Computed values

ωB97X-D3(BJ) run on prereaction complex for the ligand exchange Rh(CH3)F5(g) + Al(CH3)3(g) → Rh(CH3)2F4(g) + Al(CH3)2F(g), quartet finished: d(Al–F) for the bond formed by the reaction = 1.78 Å, Mayer bond order of the Al–F bond formed in the reaction = 0.65